When an I atom (bonded to H, and to Hf of the surface) of intact adsorbed HI on hydroxyl-covered monoclinic HfO₂(1̄11) with OH densities of 2.3 nm⁻² (terminal) and 2.3 nm⁻² (bridging) (θ = 0.76 nm⁻²) is calculated with PBEsol ΔSCF on r²SCAN+rVV10 geometries (remark: not checked against measurements; at best metastable, as a reacted form is lower), the chemical shift ΔEb of the iodine 3d5/2 binding energy relative to iodine bonded to hydrogen in HI vapour is -1.33 eV.